monoclinic Ge$_{2}$HfO$_{8}$Zr in #6, neutral oxygen monovacancy (VO) (site 1 of 8), 24-atom cell
functional: PBEsol0
theoretical largest E$_{g}$ near the Fermi energy: 3.450 eV
theoretical energy separation between the highest filled and lowest empty states: 3.450 eV

rhombohedral GaPd$_{2}$RhSc$_{4}$ in #166
functional: r²SCAN
density of states within about 0.2 eV of the Fermi energy: 0.480 states/eV per atom

tetragonal FeNiPt$_{2}$ in #119
functional: PBEsol+DMFT
maximum long-time d-shell magnetic moment in the paramagnetic phase: 2.687 μ_B
largest instantaneous d-shell magnetic moment: 2.886 μ_B

LaFe2AlO6 in Imm2
functional: HSE03
max. atomic spin moment m$_{s}$: 4.114 μ_B

zincblende cobalt mononitride
functional: PBEsol+DMFT
maximum long-time d-shell magnetic moment in the paramagnetic phase: 0.284 μ_B
largest instantaneous d-shell magnetic moment: 1.642 μ_B
quasiparticle mass enhancement: 1.455

Mn2GeBr6 in C2/m, Cu substituting for Mn, 1 in 8
functional: MACE-MPA-0 (machine-learned potential)
remark: doubtful: it includes the strain energy of another functional's geometry
substitution energy: 1.4 eV

monoclinic BeTe$_{9}$Zn$_{8}$ in #8, middle pair
functional: r2SCAN+SOC
remark: doubtful: it includes the strain energy of another functional's geometry
pairwise interaction energy ΔE$_{int}$ (positive = repulsive): -0.045 eV

monoclinic Ir$_{2}$Y$_{5}$ in #15, (001) surface, 3.5 Å film
functional: LDA
remark: doubtful: it includes the strain energy of another functional's geometry
surface formation energy: 1.5 J m-2

LaIr2SnSb in Cmme, Ge substituting for Sn, 1 in 6
functional: HSE
density of states within about 0.4 eV of the Fermi energy: 0.399 states/eV per atom

monoclinic Br$_{4}$Cs$_{2}$Pb in #12, (100) surface, 6.2 Å film
functional: GGA-PBEsol
surface formation energy: 0.2 J m-2

monoclinic NaSrBO$_{3}$ (sodium strontium orthoborate) in #12
functional: r²SCAN
remark: doubtful
m$_{h}$* (harmonic average over directions): 2.736 m0

monoclinic AlGaN$_{12}$Sc$_{8}$Y$_{2}$ in #8
functional: r2SCAN+rVV10
m$_{h}$* (harmonic average over directions): 0.473 m0

TiWMoAl9 in Fmm2, Si substituting for Al (next to 8 Al, 1 Mo, 1 Ti and 2 W), 1 in 27
functional: HSE
density of states within about 0.4 eV of the Fermi energy: 0.277 states/eV per atom

orthorhombic Ga$_{7}$Pt$_{2}$Sc in #69
functional: GGA-PBEsol
density of states within about 0.4 eV of the Fermi energy: 0.273 states/eV per atom

orthorhombic B$_{4}$OsPu in #65
functional: GGA-PBEsol
remark: not the ground state
cell volume per atom: 10 Å^3/atom

tetragonal MgO$_{4}$V$_{2}$ in #141, tantalum substituting for magnesium (Ta$_{Mg}$), 1 in 4
functional: r²SCAN
remark: not the ground state
lattice parameter a: 5.955 angstrom
c-axis length: 8.631 angstrom
average bond length at the dopant site (4 nearest neighbors): 1.877 angstrom
change in average atomic volume: 3.576 %